Calculated properties

1. HfO2, recoiling O atom, monoclinic baddeleyite structure, axes a < b < c, β = 99°, bonded to 3 Hf, 192-atom cell at 0 K, kicked along [1 -0.98 0.34], 17° from pointing at a bonded neighbour, on a line that passes 0.6 Å from the Hf atom 2.0 Å ahead, one trajectory after a recoil of 42.8 eV: r2SCAN molecular dynamics (remark: the pseudopotentials are a few % off in the closest collision) E_pot(t = 27.67 fs) − E_pot(perfect crystal) 21.86 eV, E_pot(t = 41.05 fs) − E_pot(perfect crystal) 18.09 eV, E_pot(t = 62.67 fs) − E_pot(perfect crystal) 25.34 eV, E_pot(t = 94.01 fs) − E_pot(perfect crystal) 25.69 eV, E_pot(t = 140.43 fs) − E_pot(perfect crystal) 23.26 eV, E_pot(t = 208.37 fs) − E_pot(perfect crystal) 18.91 eV
2. Si2N2O, recoiling Si atom, sinoite structure, axes c < b < a, bonded to 3 N and 1 O, 200-atom cell at 0 K, kicked about 3° off the line of one of its bonds, away from that neighbour, 68° from pointing at a bonded neighbour, 81° from the c axis, on a line that passes 1.6 Å from the N atom 0.7 Å ahead, one trajectory after a recoil of 42.8 eV: r2SCAN (remark: not checked against measurements) maximum potential energy along the trajectory relative to the perfect crystal 34.74 eV
3. WS2, S PKA, 2H phase, CN = 3 (W), 150-atom supercell, T = 0 K, r2SCAN+rVV10 lattice parameters, v₀ ∥ [-1 0.24 0.76 0.03], 38° from a bond axis, miss distance 0.9 Å to the S atom 3.0 Å ahead, single MD trajectory, 20.6 eV PKA: RPBE on r2SCAN geometries (remark: not checked against measurements) maximum potential energy along the trajectory relative to the perfect crystal 15.74 eV